Simulation summary

β-(AlxIn1−x)2O3 (x = 0.75)/β-AlxIn1−xGaO3 (x = 0.75) heterostructure, (010) orientation, at the in-plane lattice constant of β-Ga2O3 by a dielectric-dependent hybrid with spin–orbit coupling (remark: this method failed a lab check: barrier for holes) → valence band step from the second layer to the first layer -0.262 eV